Simulation summary

Calculations on Sn-site Lu in 4H-tin(IV) sulfide (space group P63mc) (substituted fraction x = 1/8) with rVV10 yield a substitution energy E_sub of -2.65 eV. Calculations on cubic BiCu4Mg (space group F-43m) with PBEsol+D3(BJ) yield an average DOS within approximately ±0.4 eV of the Fermi level of 0.306 states/eV per atom. With PET-OMat-S (machine-learned potential), we obtain for monoclinic W2Cr3Sc (space group Cm) a Voigt–Reuss–Hill shear modulus of 64.12 GPa, a Young's modulus (Voigt–Reuss–Hill average) of 172.7 GPa, a highest Gamma-point phonon wavenumber of the calculated cell of 318.2 1/cm, an energy of mixing ΔE_mix (reference states: ScCr5 and ScW5, both in space group C2/m) of 48.71 meV/atom, a Poisson's ratio νH in the Hill approximation of 0.347 and a polycrystalline longitudinal elastic wave velocity vl of 5.017 km s⁻¹. With RS-DDH, we obtain for a neutral vacant Te site in rhombohedral RhTe6Cl3 (space group R-3c) (periodic cell with 40 atoms) a computed largest eigenvalue gap in the neighborhood of the Fermi level of 1.568 eV and a computed energy gap between occupied and unoccupied states of 1.568 eV. With r2SCAN+SOC, we obtain for N substituting for C (site 5 of 7) in Ti3TaNb3C7 (space group R3m) (14.3% N) an average DOS within approximately ±0.4 eV of the Fermi level of 0.314 states/eV per atom. With GAM, we obtain for the orthorhombic LaCaSi2 (001) surface (space group Cmcm) (slab thickness = 6.6 Å) a work function of 3.44 eV. With r2SCAN meta-GGA, we obtain for hexagonal Cu3La2Si (space group P63/mmc) an average DOS within approximately ±0.4 eV of the Fermi level of 0.405 states/eV per atom. With DFT-LDA, we obtain for the (100) surface of HgZnSeTe (space group Pmn21) (6.4 Å film) an ionization energy of 5.35 eV.